DFT results

Task: estimate the PBEsol + Kubo-Greenwood result for random substitution of ruthenium by cobalt in hexagonal Ru (P63/mmc) (c = 12.0/100 per lattice site, FM starting guess, static ions, averaged over current directions) (remark: functionals differ widely on it).
Answer: spin-up residual resistivity (spin parallel to the initial moments) 25 μΩ-cm and ρ_0↓ (↓ = spin antiparallel to the starting moments) 18 μΩ-cm